DFT results

Formula	Case	Functional	Remark	Change in work function on coating [eV]
clean Al(111)	ordered monolayer of the alkyne C14H26 (R-C≡CH → RCC* + ½ H2, R = dodecyl), surface density 3.63 molecules per nm², 1 in each cell	optB88-vdW on rev-vdW-DF2 geometries	this kind of calculation missed its lab check; such changes were mostly too negative; noisy by about 0.05 eV; a thicker slab binds a little more weakly	-1.16